{"formula": "Mn3RhAs4", "sg": "P2/m", "xc": "r²SCAN", "electron occupation of the 4p subshell per arsenic atom": 3.8, "centroid of the occupied As 4p PDOS (EF = 0) [eV]": -3.79}
{"formula": "orthorhombic ScFrO2", "sg": "Pna21", "xc": "r²SCAN", "electron occupation of the 3d subshell per scandium atom": 1.3, "occupied Sc 3d band center relative to the valence band maximum [eV]": -1.41, "electron occupation of the 2p subshell per oxygen atom": 5.1, "occupied O 2p band center relative to the valence band maximum [eV]": -1.07}
{"formula": "LaRhIrP2", "sg": "P4/nmm", "xc": "r²SCAN", "electron occupation of the 5d subshell per lanthanum atom": 2.3, "centroid of the occupied La 5d PDOS (EF = 0) [eV]": -3.22, "electron occupation of the 4f subshell per lanthanum atom": 0.2, "centroid of the occupied La 4f PDOS (EF = 0) [eV]": -2.20, "electron occupation of the 4d subshell per rhodium atom": 8.3, "centroid of the occupied Rh 4d PDOS (EF = 0) [eV]": -3.01}
{"formula": "trigonal TiHfP2", "sg": "P-3m1", "xc": "r²SCAN", "electron occupation of the 5d subshell per hafnium atom": 3.1, "electron occupation of the 3d subshell per titanium atom": 3.0, "centroid of the occupied Ti 3d PDOS (EF = 0) [eV]": -2.70, "electron occupation of the 3p subshell per phosphorus atom": 3.8, "centroid of the occupied P 3p PDOS (EF = 0) [eV]": -4.03}
{"formula": "trigonal Zr3GeCN", "sg": "P-3m1", "xc": "r²SCAN", "electron occupation of the 2p subshell per carbon atom": 3.3, "centroid of the occupied C 2p PDOS (EF = 0) [eV]": -3.16, "electron occupation of the 2p subshell per nitrogen atom": 4.1, "centroid of the occupied N 2p PDOS (EF = 0) [eV]": -5.22}
{"formula": "tetragonal MnRb3Br7", "sg": "P4/mbm", "xc": "r²SCAN+U+rVV10", "electron occupation of the 4p subshell per rubidium atom": 6.0, "occupied Rb 4p band center relative to the valence band maximum [eV]": -9.50, "electron occupation of the 3d subshell per manganese atom": 5.2, "occupied Mn 3d band center relative to the valence band maximum [eV]": -4.19, "electron occupation of the 4p subshell per bromine atom": 5.5, "occupied Br 4p band center relative to the valence band maximum [eV]": -1.57}
{"formula": "rhombohedral YAsO3", "sg": "R3m", "xc": "r²SCAN", "electron occupation of the 2p subshell per oxygen atom": 4.9, "occupied O 2p band center relative to the valence band maximum [eV]": -2.17}
{"formula": "monoclinic AlGaIn2S6", "sg": "C2/c", "xc": "r²SCAN", "electron occupation of the 3p subshell per aluminum atom": 1.5, "electron occupation of the 3p subshell per sulfur atom": 4.6, "occupied S 3p band center relative to the valence band maximum [eV]": -2.21}